First-principles data

| crystal | symmetry | functional | result |
|---|---|---|---|
| Co-Ni-Rh compound Co4Ni4Rh | I4/mmm, No. 139 | r2SCAN + SOC | orbital contribution to the Rh magnetic moment with spins oriented along the c axis 0.060 Bohr magnetons; orbital moment μL of Rh for spins parallel to the a axis 0.067 Bohr magnetons |
| MoAt3 | P6_3/mcm, No. 193 | r2SCAN + SOC | orbital magnetic moment of molybdenum with spins along [210] 0.170 Bohr magnetons |